DFT results

EAM (force field) predicts that a (010)-oriented surface of CoFe in #65 (16.0 Å film) has a surface energy per unit area of 1.77 J m-2.
GGA-PBE predicts that the (11-20) surface of GdEuO2 in R3m (3.8 Å film) has a maximum local spin moment of 6.745 Bohr magnetons.
SevenNet-0 (machine-learned potential) predicts that Y₂InAlO₆ in #146 has a ΔHf of -2.89 eV/atom.
GGA-PBE gives substitutional Al on the Ca site in CaCdF₄ in #166 (1 in 4) a computed largest spacing between adjacent energy levels near the Fermi level of 3.819 eV and a computed E_LUMO − E_HOMO of 0.000 eV.
GGA-PBE predicts that a neutral Se vacancy in zinc-blende ZnSe in F-43m (32-atom cell) has a mean outward NN displacement Δr around the defect of -0.114 angstrom and a maximum atomic displacement in the host lattice of 0.754 angstrom.
r2SCAN+D3(BJ) gives an ultrathin sheet of aluminum trichloride in #12 (3 layers) a mean nearest-neighbor separation of 2.322 angstrom, a vertical height h between the lowest and highest atoms of 14.37 angstrom and a mean layer spacing of 5.861 angstrom.
PBEsol+D3 gives Ge₂SnN₄ in #9 (remark: doubtful) a direction-averaged hole mass mh (harmonic mean) of 1.466 m0.
PET-MAD-S 1.6 (machine-learned potential) gives a (101̄0)-oriented surface of TiNbC₂ in #166 (4.5 Å film) a surface energy per unit area of 4.12 J m-2.
PBE+D3 predicts that a (110)-oriented surface of GeSiO₄ in #109 (4.3 Å film) has an electron affinity of 5.54 eV.
vdW-DF-cx predicts that a (110)-oriented surface of RuFe in #221 (10.5 Å film) (remark: doubtful: it includes the strain energy of another functional's geometry) has a surface energy per unit area of 2.92 J m-2.
rSCAN gives Cs2SnBr3Cl3 in Fmm2 a mixing energy relative to Cs₂SnCl₆ and Cs₂SnBr₆ in the Fm3̄m structure of 4.602 meV per atom.
GGA-PBEsol predicts that a (111)-oriented surface of NaTl-type LiZn (3.5 Å film) has a surface energy per unit area of 0.63 J m-2.